DFT results

amorphous ZrO2 network, reaction Zr-O + H2S → Zr-SH + H-O of one molecule with one Zr-O bond, at the saddle point for one 2.01 Å bond chosen for a low-lying saddle, Zr under attack bound to 6 O, departing O bound to 3 Zr at 99° and 151° from the bond by r²SCAN+rVV10 (remark: a learned potential made the glass; other bonds change too; the highest of 2 saddles; the attacked bond doesn't fully break; a higher saddle may lie on the way) -> net charge on the attacked Zr by Bader partitioning 2.62 e, leaving O Bader charge -1.30 e, q_Bader(S of the molecule) -0.27 e, Bader effective charge of the H atom that undergoes transfer 0.18 e